Simulation summary

Calculations on Sb at the S position (site 3 of 7) in a sheet of W<sub>5</sub>S<sub>7</sub>Se<sub>3</sub> (1/14 substitution) with DFT-r2SCAN yield a cell spin magnetic moment of 1 μ_B and a maximum spin magnetic moment on a single atom of 0.173 μ_B.
With WC, we obtain for the PtGe<sub>2</sub>(110) surface (space group No. 58) (16.9 Å thick film) a DOS near E<sub>F</sub> (about ±0.4 eV) of 0.347 states/eV per atom.
With DFT-r2SCAN, we obtain for HgMg<sub>3</sub>Te<sub>4</sub> (space group No. 8) a reciprocal of the direction-averaged inverse hole effective mass of 0.252 mₑ.
With r²SCAN+SOC, we obtain for Ge substituting for In in RbInAs (space group C2/m) (1 in 12) (remark: doubtful: it includes the strain energy of another functional's geometry) a substitution energy of 1.25 eV.
With r²SCAN+SOC, we obtain for the BaLaAu<sub>2</sub>Sn<sub>2</sub>(11-20) surface (space group No. 164) (9.6 Å thick film) a work function of 3.57 eV.
With DFT-PBEsol, we obtain for the TlCl(001) surface (space group No. 225) (19.0 Å thick film) a specific surface energy of 0.08 J m-2.
Calculations on neutral He at an interstitial site in K<sub>6</sub>O<sub>2</sub>ClBr (space group No. 65) (supercell size: 30 atoms, reference: pure elements) with DFT-HSE06 (remark: doubtful: it includes the strain energy of another functional's geometry) yield a formation energy of 0.24 eV.
Calculations on a Te_I center in Sr₄AuN₂I (space group #166) (sublattice concentration 1/4) with PET-OMat-S (machine-learned potential) yield a substitution energy of 1.23 eV.